DFT results

| compound | symmetry | case | method | result |
|---|---|---|---|---|
| Sr2TiSnO6 | P4/mbm | (100) surface, 11.3 Å film | GGA-PBE | electron affinity 3.92 eV |
| rhombohedral Ga4AlP5 | R3m | - | PET-MAD-S 1.6+D3(BJ) (machine-learned potential) | bulk modulus 82 GPa |